At the r2SCAN level, Sr₂Ga₃Si₄ (space group #12) shows a volume of 22.9 Å³/atom.